Simulation summary

GGA-PBE run on Li3Al2 [R-3m] finished: density of states within about 0.2 eV of the Fermi level = 0.193 states/eV per atom
r²SCAN run on Hf₂CO [R3m, #160], in the unit cell of Hf₂CN finished: density of states within about 0.2 eV of the Fermi level = 0.310 states/eV per atom, Drude plasma energy (mean over directions) = 3.136 eV, Drude plasma energy (in the basal plane) = 2.994 eV, Drude plasma energy (along c) = 3.402 eV, resistivity times mean free path, ρλ (mean over directions) = 23.30 10⁻¹⁶ Ω m², resistivity times mean free path, ρλ (in the basal plane) = 27.04 10⁻¹⁶ Ω m²
r²SCAN run on Li5Cd2 [R-3m] finished: density of states within about 0.2 eV of the Fermi level = 0.412 states/eV per atom
GGA-PBE run on Al₂CGe [P6₃/mmc, #194] (remark: doubtful) finished: density of states within about 0.2 eV of the Fermi level = 0.114 states/eV per atom